monoclinic Nb4C3 (No. 12) by DFT-PBEsol → resistivity at 300 K 20.5 μΩ cm
tetragonal RhTi2 (No. 139), +1% biaxial strain in the (100) plane by r2SCAN+D3(BJ)-ATM → volume 15.3 Å³/atom